Calculations on one adsorbed indium atom at a step with a triangular microfacet (B type) on the (111) surface of palladium with GGA-PBEsol (remark: the program warned about an electronic state) yield a nearest-neighbour distance to Pd at the foot of the step of 2.67 angstrom, a q_Bader at the step foot of 0.59 e and a Hirshfeld spin moment, absolute value, at the step's foot of 0.00 Bohr magnetons.